* Ti5NbAl6 (space group Immm), Zn substituting for Al (next to 4 Al, 2 Nb and 6 Ti), 1 in 18: LDA density of states within about 0.4 eV of the Fermi level 0.824 states/eV per atom
* BaMgSeSO8 (space group R3): HSE06 volume 13.5 Å³ per atom
* La2OS2 (space group Ibam), P substituting for O, 1 in 6: r2SCAN lattice constant a 6.522 Å, lattice constant b 11.71 Å, lattice constant c 6.062 Å, mean distance from the doped site to its 4 nearest neighbours 2.597 Å, change in volume per atom 2.365 %
* (11-20)-oriented AuBa2Mg surface (space group R3m), film 14.2 angstroms in thickness: r2SCAN surface energy 0.45 J/m²
* Al5Ru6Ta (space group C2/m), gold-on-ruthenium substitution (next to 7 Al, 6 Ru and 1 Ta), 1/18 substitution: HSE06 density of states within about 0.4 eV of the Fermi level 0.346 states/eV per atom
* CCoCuLa2 (space group P4/mmm): r²SCAN+SOC density of states within about 0.4 eV of the Fermi level 0.554 states/eV per atom
* YNiAl2 (space group Cmcm): LDA (remark: doubtful: it includes the strain energy of another functional's geometry) energy of formation -0.67 eV per atom
* orthorhombic CaO3V, sodium-on-calcium substitution, 1/8 substitution: r2SCAN (remark: doubtful) substitution energy 2.47 eV
* Ca6Si5SnSr6 (space group P-6): CAM-B3LYP calculated band gap 3.34 eV
* SrCaZnAs2 (space group Cmc21), (010) surface, 8.2 Å film: r²SCAN+D4 calculated band gap 0.73 eV
* SrAu2SnS4 (space group I222): AM05 mean electron mass 0.45 electron masses
* AgBiP2Se6 (space group R-3), nanosheet, 2-layer-thick film: LDA mean electron mass 0.18 electron masses
* Zn2SnO4 (space group Cmmm): LDA energy of formation -1.77 eV per atom
* PdSe2 (space group Pa-3), scandium-on-palladium substitution, 1/8 substitution: r2SCAN lattice constant a 6.281 Å, mean distance from the doped site to its 6 nearest neighbours 2.726 Å, change in volume per atom 2.145 %
* (010)-oriented Co2Ga5La surface (space group Immm), film 6.8 angstroms in thickness: r2SCAN work function 4.17 eV
* (100)-oriented ordered CdS0.5Se0.5 surface (space group Pmmn), film 5.8 angstroms in thickness: rMS-RPBEl (remark: doubtful: it includes the strain energy of another functional's geometry) surface energy 0.56 J/m²
* LaRh9Sc2 (space group C2/m), nickel-on-rhodium substitution (12-fold site), 1/27 substitution: r2SCAN density of states within about 0.4 eV of the Fermi level 0.924 states/eV per atom
* CoRu2 (space group P-3m1), palladium-on-ruthenium substitution, 1/18 substitution: HSE12s density of states within about 0.4 eV of the Fermi level 0.521 states/eV per atom, spin polarisation near the Fermi level -2.79 %, largest spin moment on one atom 2.626 μB
* (100)-oriented CrP2 surface (space group C2/m), film 17.6 angstroms in thickness: HSE03 calculated band gap 0.00 eV
* Hf2PtSe10Sn2, arsenic-on-selenium substitution (site 3 of 10) in a sheet, 5% As-doped: HSE12 (remark: doubtful) net spin moment of the cell 1 μB
* Ca3IrAl3Si2, (10-10) film, about 12 Å thick (on the ordered crystal's own axes), with Mg for the outermost Ca: HSE06 density of states within about 0.2 eV of the Fermi level 0.362 states/eV per atom
* CuO (space group P42/mmc), Pb substituting for Cu, 5% Pb: HSE06 density of states within about 0.4 eV of the Fermi level 0.332 states/eV per atom
* (010)-oriented Mg2N3Ta surface (space group C2/m), film 9.2 angstroms in thickness: WC electron affinity 4.04 eV
* Pb2S2SeSn (space group P-3m1): r2SCAN energy of formation -0.59 eV per atom